Computed values

Pb incorporated on the In sublattice (Pb_In) in La2Ir4InGa3 in No. 115 (1 out of 4) was studied in r²SCAN, where its lattice constant a equals 4.340 Å, its lattice constant c equals 10.48 Å, its mean distance from the doped site to its 4 nearest neighbours equals 2.666 Å and its change in volume per atom equals 0.445 %.
Fe5PtPd4 in No. 123 was studied in PET-OMat-S (machine-learned potential), where its shear modulus (Hill average) equals 77.61 GPa, its Young's modulus (Hill average) equals 198.3 GPa, its elastic constant C11 equals 277.9 GPa, its elastic constant C12 equals 34.92 GPa, its elastic constant C13 equals 119.0 GPa and its elastic constant C33 equals 243.2 GPa.